DFT results

HISS predicts that a vacant Si site near the SiO2/4H-SiC interface, SiO2 on both polar faces (3.2 Å into 4H-SiC from interface 1 (Si face, (0001), 4H-SiC/SiO2), site bonded to 4 C) (remark: one site in one model; one charge is only metastable; the same calculation in HSE06 missed its lab check) has a (-3/-4) charge transition level above the VBM of 4H-SiC of 3.73 eV.
transition-state theory on r2SCAN+rVV10 predicts that the reaction SiH3CH3(g) → SiH2CH3* + H* (dissociative adsorption) at the two atoms of one dimer (bare Si and bare Si) on clean Si(001)-2×1, strained by −1.5% in its plane (2.29 nm² cell) (remark: this method missed its lab check on barriers) has a log10(k/s⁻¹) from the adsorbed state at 800 °C of 10.7 and a log10(k/s⁻¹) from the adsorbed state at 1000 °C of 10.9.
LC-ωPBE predicts that a N3≡Ga• dangling bond near the Si3N4/GaN polar-face interfaces (0.6 Å into the GaN from interface 1, the Ga face, (0001), of GaN against Si3N4, total charge 0, reaction: Ga• + H2 → Ga-H + H) (remark: one path at one site in one model; the released atom ends up bonded, not free; an end point may not be fully relaxed; not checked against measurements) has an E_FS relative to neutral DB + H2(g) of 1.23 eV and a ΔE_rxn (separated reactants → separated products) of 0.89 eV.
a collision-limit estimate on CCSD(T)//PBE0-D3(BJ) predicts that the gas-phase reaction Zr(OMe)4(NH2Me) → Zr(OMe)4 + MeNH2 (remark: not checked against measurements) has a log10 of the upper limit to the high-pressure-limit rate constant (s⁻¹) at 200 °C of 9.9, a log10 of the upper limit to the high-pressure-limit rate constant (s⁻¹) at 300 °C of 11.2 and a log10 of the upper limit to the high-pressure-limit rate constant (s⁻¹) at 400 °C of 12.0.
B3LYP-D4/C-PCM gives the third intermediate in the aqueous cleavage of the Si-Ge bond of Si(GeH3)F2-GeH3 (a cluster model of SiGe) by HF2⁻ (3 further explicit waters, etchant at 1 mol/L, associative path; at this point: with the bond broken and a new group on the center) a Si–Ge_LG distance (LG: leaving group) of 5.223 Å.
rev-vdW-DF2 predicts that atomic H adsorbed on Al-terminated RuAl(100) precovered with 7.4 Al per nm² (slab cell with a surface area of 1.07 nm²) (remark: this method missed its lab check on clean surfaces) has a formation energy w.r.t. H2 gas of 0.01 eV and a coverage-induced change in adsorption energy from the clean surface (positive if weaker) of 0.20 eV.
rev-vdW-DF2 predicts that CH3N(C)CH/Co(0001) (remark: this method missed its lab check) has an energy of formation from CH4(g), NH3(g) and H2(g) of 3.90 eV.
r2SCAN+rVV10//rev-vdW-DF2 gives MoO2I* → MoOI* + O* on the Si-terminated (10-11) surface of hexagonal MoSi2 (remark: the same calculation in rev-vdW-DF2 missed its lab check; no saddle, as the path falls straight to the products) a barrier along the proposed path, relative to the adsorbed reactant of 0.95 eV.
transition-state theory on rev-vdW-DF2 on r2SCAN+rVV10 geometries predicts that one Xe atom in a-BN (sp²) (remark: not checked against measurements; the glass is a bond-switching model; uncertain by an order of magnitude or more; a real film may be far more permeable) has a decadic logarithm of the gas permeability coefficient in mol/(m s Pa), low-concentration limit, 25 °C, median of 5 model cells of -92.8, a decadic logarithm of the gas permeability coefficient in mol/(m s Pa), low-concentration limit, 200 °C, median of 5 model cells of -63.8 and a decadic logarithm of the gas permeability coefficient in mol/(m s Pa), low-concentration limit, 400 °C, median of 5 model cells of -49.1.
r2SCAN gives hcp Ru(0001) under a thin melt-quenched SiO2 layer deposited with about 4 extra O atoms per nm² (layer of 42 atoms per nm², mean of 2 samples, 101 Å² surface cell) (remark: not checked against measurements; a learned potential made the layer) a k∥-conserving fraction of electron reflection of 0.45 and a fraction of electrons undergoing interband reflection of 0.45.
ωB97M-V//PBE0-D3(BJ) gives the gas-phase reaction Mo(OEt)5 → MoH(OEt)4 + MeCHO (remark: not checked against measurements) a one-step enthalpy of the transition state relative to the reactants at 298 K of 168.1 kJ/mol, a single-step Gibbs free energy barrier at 298 K and 1 bar of 169 kJ/mol, a single-step Gibbs free energy barrier at 500 K and 1 bar of 169 kJ/mol and a single-step Gibbs free energy barrier at 700 K and 1 bar of 169 kJ/mol.
LAK on r2SCAN geometries predicts that an O atom (neighbours Zn at 2.00 Å (which has 4 O), Zn at 2.04 Å (4 O), In at 2.14 Å (5 O), In at 2.20 Å (4 O); 3.53 Å from the defect) at an O vacancy holding one H (charge 0; as H on metal; the missing O was bonded to 3 In and 1 Zn; nearest metals In at 1.8 Å, Zn at 2.2 Å, In at 2.5 Å, In at 2.7 Å and In at 2.8 Å) in a-InGaZnO4 at a low density of 5.53 g/cm³ (remark: not checked against measurements; a learned potential made the glass; it may ionize in a larger cell; this form is never the stable one in HSE06) has a ¹⁷O a_iso of -88.0 MHz, a ¹⁷O hyperfine principal value (smallest in magnitude) of -75.0 MHz, an intermediate-magnitude principal value of the ¹⁷O hyperfine tensor of -75.0 MHz and a largest-magnitude principal value of the ¹⁷O hyperfine tensor of -114 MHz.
HSE06 on r2SCAN geometries predicts that an O atom (neighbours Ga at 1.77 Å (which has 3 O), Ga at 1.78 Å (4 O); 2.85 Å from the defect) at an O vacancy holding two H (charge +1; as H2; the missing O was bonded to 1 In and 2 Ga; nearest metals Ga at 1.9 Å, Ga at 2.2 Å, In at 2.4 Å, Ga at 3.3 Å and Ga at 3.6 Å) in non-crystalline In-Ga oxide of metal composition In:Ga = 1:5 (remark: a learned potential made the glass; this form is never the stable one in HSE06) has a s contribution to the local spin moment in the PAW sphere of 0.003 electrons and a spin-up minus spin-down p occupancy of the atom's PAW sphere of 0.064 electrons.
RPBE-D3//r2SCAN+rVV10 predicts that N/β-Si3N4(0001) (6.0 NH2 nm⁻², 6.0 NH nm⁻²) (0.67/nm² coverage) (remark: not checked against measurements; at best metastable, as a reacted form is lower in r2SCAN+rVV10; a bond of the surface opens) has an E_ad (negative values indicate attraction to the surface) of -1.55 eV and an adsorption energy referenced to half a gas-phase N2 molecule of 3.51 eV.
B2GP-PLYP-D3(BJ)//ωB97X-D3(BJ) predicts that the gas-phase dissociative electron attachment e⁻ + GaCl(NH2) → Ga(NH2) + Cl⁻ (remark: not checked against measurements) has a thermochemical threshold at 0 K of -1.08 eV.
optB88-vdW//rev-vdW-DF2 predicts that an adlayer of atomic H on Cu(111) (0.9 nm² cell) (remark: at best metastable in rev-vdW-DF2) has a mean energy of formation per adsorbate from H2(g) at 20.0 per nm² of 0.08 eV and a mean energy of formation per adsorbate from H2(g) at 22.2 per nm² of 0.21 eV.